compound	symmetry	experimental value	method	remark	result
KRbF2	R-3m	-	HSE06	-	calculated minimum direct band gap 7.97 eV; calculated electronic band gap E_g with SOC included 7.93 eV
Ca3BaS4	P4/mmm	-	HSE06	-	calculated minimum direct band gap 3.15 eV; calculated electronic band gap E_g with SOC included 3.05 eV; calculated lowest direct energy gap with spin–orbit effects 3.06 eV
Ba3U2PuO9	C2/m	-	r2SCAN+U	-	calculated minimum direct band gap 0.12 eV; calculated electronic band gap E_g with SOC included 0.06 eV
OsPrBa2O6	Fm-3m	-	r2SCAN	4f levels left out	calculated minimum direct band gap 0.98 eV; calculated electronic band gap E_g with SOC included 0.73 eV
C24H18N4	P-1	-	HSE06	-	calculated minimum direct band gap 3.42 eV; calculated electronic band gap E_g with SOC included 3.20 eV
K5H4Br	R-3m	-	HSE06	-	calculated minimum direct band gap 4.67 eV; calculated electronic band gap E_g with SOC included 4.63 eV
Ba2HBr2F	P-4m2	-	HSE06	-	calculated minimum direct band gap 4.87 eV; calculated electronic band gap E_g with SOC included 4.85 eV
WNaF6	P-1	-	HSE06	-	calculated minimum direct band gap 2.25 eV
GaCu4La	F-43m	-	HSE06	-	calculated minimum direct band gap 0.74 eV; calculated electronic band gap E_g with SOC included 0.28 eV
CaFe2O4	Cmcm	CaFe2O4 (Pnma): band gap = 1.9 eV (p-type)	HSE06	-	calculated minimum direct band gap 3.31 eV
Li5CoF8	Cmmm	-	HSE06	-	calculated minimum direct band gap 5.51 eV; calculated electronic band gap E_g with SOC included 5.44 eV
Ti2ScS4	C2/m	-	HSE06	-	calculated minimum direct band gap 0.90 eV